Calculated properties

Crystal & Space group & Case & Functional & Result \\
\hline
Ni2ZrGe2 & P4/nmm & Al substituting for Ge (5-fold site), 1 in 16 & DFT-PBEsol & density of states within about 0.4 eV of the Fermi level 0.544 states/eV per atom \\
Ti$_{2}$GeN & R-3m, no. 166 & Si-for-Ge substitution (Si$_{\mathrm{Ge}}$), 1/7 substitution & DFT (LDA) & density of states within about 0.4 eV of the Fermi level 0.679 states/eV per atom \\
Ba9Ga4 & I4/m & - & r2SCAN+SOC & density of states within about 0.4 eV of the Fermi level 1.079 states/eV per atom \\
Cu$_{7}$Ni$_{2}$ & P-31m, no. 162 & neutral Cu-site vacancy (V$_{\mathrm{Cu}}$) (next to 10 Cu and 2 Ni), supercell size: 27 atoms & DFT-PBEsol & density of states within about 0.4 eV of the Fermi level 0.617 states/eV per atom \\
CrCoIr2 & P4/mmm & - & DFT-PBEsol & density of states within about 0.4 eV of the Fermi level 0.925 states/eV per atom; spin polarisation near the Fermi level 35.86 %; shear modulus (Hill average) 210.3 GPa; Young's modulus (Hill average) 516.0 GPa; largest spin moment on one atom 1.445 μB; Poisson's ratio (Hill average) 0.227 \\
AuV$_{6}$Si & Pm-3, no. 200 & neutral Au antisite on the Si site (Au$_{\mathrm{Si}}$), supercell size: 32 atoms & DFT-r2SCAN & density of states within about 0.4 eV of the Fermi level 1.116 states/eV per atom; net spin moment of the cell 0.000 μB; largest spin moment on one atom 0.000 μB \\
Co$_{4}$LaB$_{4}$ & P4$_{2}$/n, no. 86 & Sr-for-La substitution (Sr$_{\mathrm{La}}$), 1/4 substitution & DFT-r2SCAN & density of states within about 0.4 eV of the Fermi level 0.495 states/eV per atom \\
Ga6N3P2As & Pm & neutral N vacancy (site 1 of 3), 24-atom cell & DFT (LDA) & density of states within about 0.4 eV of the Fermi level 0.127 states/eV per atom \\
CaLaSe2 & P4/mmm & neutral Ca-on-La antisite, 32-atom cell & DFT-PBEsol & density of states within about 0.4 eV of the Fermi level 0.327 states/eV per atom \\
Zr$_{7}$Te & Fm-3m, no. 225 & neutral interstitial H atom (H$_{\mathrm{i}}$), supercell size: 32 atoms & r2SCAN+SOC & density of states within about 0.4 eV of the Fermi level 1.086 states/eV per atom \\
MoW$_{3}$Nb$_{2}$C$_{6}$ & Pmm2, no. 25 & - & MS1 & density of states within about 0.4 eV of the Fermi level 0.449 states/eV per atom \\
Al$_{7}$AuLa$_{2}$ & C222, no. 21 & Zn-for-Al substitution (Zn$_{\mathrm{Al}}$) (site 5 of 5), 1/21 substitution & DFT-r2SCAN & density of states within about 0.4 eV of the Fermi level 0.274 states/eV per atom \\
Ir$_{2}$TaTi$_{5}$ & P-4m2, no. 115 & neutral Ti-site vacancy (V$_{\mathrm{Ti}}$) (site 2 of 2), supercell size: 32 atoms & r2SCAN+SOC & density of states within about 0.4 eV of the Fermi level 1.065 states/eV per atom \\
WNb$_{5}$C$_{2}$N$_{4}$ & P3m1, no. 156 & neutral C-site vacancy (V$_{\mathrm{C}}$) (next to 6 Nb), supercell size: 48 atoms & DFT-HSE06 & density of states within about 0.4 eV of the Fermi level 0.199 states/eV per atom \\
B11 TiAu & P4/nmm & Mo substituting for Au, 1 in 16 & rev-vdW-DF2 & density of states within about 0.4 eV of the Fermi level 0.733 states/eV per atom \\
Al$_{3}$Ru$_{2}$ & I4/mmm, no. 139 & vanadium-for-Ru substitution, 1/10 substitution & DFT (LDA) & density of states within about 0.4 eV of the Fermi level 0.360 states/eV per atom; spin polarisation near the Fermi level 5.16 %; net spin moment of the cell 0.927 μB; largest spin moment on one atom 0.742 μB \\
MoNb & Pm-3m, no. 221 & - & TPSS & density of states within about 0.4 eV of the Fermi level 0.694 states/eV per atom \\
LaMg$_{2}$ & P6$_{3}$/mmc, no. 194 & - & DFT-PBEsol & density of states within about 0.4 eV of the Fermi level 1.081 states/eV per atom \\
Ni$_{2}$Zr$_{2}$GeSb & I-42d, no. 122 & - & DFT-PBEsol & density of states within about 0.4 eV of the Fermi level 0.397 states/eV per atom \\
Ni$_{3}$PdSr$_{2}$As$_{4}$ & P-4m2, no. 115 & Sb-for-As substitution (Sb$_{\mathrm{As}}$) (site 3 of 3), Sb doping level: 25% & DFT-PBEsol & density of states within about 0.4 eV of the Fermi level 0.580 states/eV per atom \\
H-phase AlTi$_{2}$N & - & Cl-for-N substitution (Cl$_{\mathrm{N}}$), 1/8 substitution & BLYP & density of states within about 0.4 eV of the Fermi level 0.482 states/eV per atom \\
TlOsOCl$_{4}$ & - & N-for-O substitution (N$_{\mathrm{O}}$) in a sheet, 1/4 substitution & HSE12s+SOC & density of states within about 0.4 eV of the Fermi level 0.155 states/eV per atom \\
PtRuO$_{4}$ & P2$_{1}$/c, no. 14 & neutral interstitial B atom (B$_{\mathrm{i}}$), supercell size: 24 atoms & AM05 & density of states within about 0.4 eV of the Fermi level 0.420 states/eV per atom \\
Ni3CuAl4 & Pmmm & - & DFT-PBEsol & density of states within about 0.4 eV of the Fermi level 0.338 states/eV per atom \\